{"compound": "one adsorbed Ga atom on an Cu(110) substrate", "method": "transition-state theory on PBEsol with r2SCAN+rVV10's prefactor", "remark": "the same calculation in r2SCAN+rVV10 missed its lab check on barriers; the prefactor is assumed, and may be tenfold off", "rate per path of exchange with a surface atom (25 °C) [s⁻¹]": 1.5e+07, "rate per path of exchange with a surface atom (100 °C) [s⁻¹]": 1.7e+08, "rate per path of exchange with a surface atom (250 °C) [s⁻¹]": 2.6e+09, "rate per path of exchange with a surface atom (400 °C) [s⁻¹]": 1.2e+10}